When monoclinic ReLi4NaO6 (C2/m) is calculated with r2SCAN meta-GGA, the dNN(Re–O) is 1.87 Å, the dNN(Li–O) is 2.03 Å and the dNN(Na–O) is 2.21 Å. When triclinic SnGa6Zn (P-1) is calculated with r2SCAN meta-GGA, the DOS at EF is 0.33 per eV per atom. When KGaSn2F8 (P-1) is calculated with r2SCAN meta-GGA, the volume is 17.2 Å3/atom. When monoclinic Hg4GeS6 (Cc) is calculated with r2SCAN+rVV10, the Vzz(Ge) is -2.32 ×10²¹ V/m², the germanium electric field gradient (EFG) asymmetry parameter is 0.96, the Ge quadrupolar coupling constant CQ (absolute value) is 11.0 MHz and the position of the highest-frequency peak in the germanium NQR spectrum is 1.68 MHz. We ran r2SCAN+U on UNb2O6 (C2/m) and found that its CBM effective mass is 6.10 m_0. When trigonal LiBF4 (P3121) is calculated with r2SCAN meta-GGA, the CBM effective mass is 0.72 m_0. We ran HSE06 hybrid DFT on orthorhombic AlAgLa2Se5 (Cmc21) and found that its calculated Eg^dir is 1.95 eV and its calculated Eg (with SOC) is 1.83 eV. When orthorhombic Al2Sr5Si2N8 (Pbcn) is calculated with r2SCAN meta-GGA, the effective mass of holes in the c direction is 1.1 m_0, the effective hole mass parallel to b is 2.1 m_0 and the hole effective mass along a is 10 m_0. We ran r2SCAN+rVV10 on monoclinic PaSc2K2Se6 (C2/m) and found that its magnetic polarization J is 0.036 T. When RbAgPdCl6 (P312) is calculated with r2SCAN+rVV10 shifted to the HSE06 gap, the static index of refraction (electronic only) is 2.06, the high-frequency dielectric constant ε∞ is 4.24, the optical birefringence (λ → ∞) is 0.198, the birefringence Δn at 589 nm is 1.462, the threshold energy for direct absorption of 1 per micrometer is 1.79 eV and the calculated absorption edge offset above Eg is 0.08 eV. We ran r2SCAN+rVV10 on Cs3CeBi2Se6 (C2/m) and found that its CBM effective mass is 0.80 m_0. When orthorhombic Zn3Y7 (Amm2) is calculated with r2SCAN meta-GGA, the Y-4d N(EF) per eV per Y atom is 1.20 and the Zn-3d N(EF) per eV per Zn atom is 0.019. When orthorhombic CrNi2S4 (Imma) is calculated with r2SCAN meta-GGA, the average Ni Bader charge is 0.72 e, the average Cr Bader charge is 1.39 e and the average S Bader charge is -0.71 e. We ran r2SCAN with spin–orbit coupling on LiCa2TcN4 (Pmn21) and found that its hole-band spin splitting is 5 meV and its energy separation of the spin-split conduction bands is 0.00 meV. We ran r2SCAN meta-GGA on orthorhombic CaAs2 (Cmcm) and found that its hyperbolic spectral bandwidth Δ(ħω) is 0.75 eV and its ⟨ε2^inter⟩ (800–2500 nm) is 18. We ran r2SCAN meta-GGA on La2Ir4InGe3 (P-4m2) and found that its ⟨ε2^inter⟩ (800–2500 nm) is 31.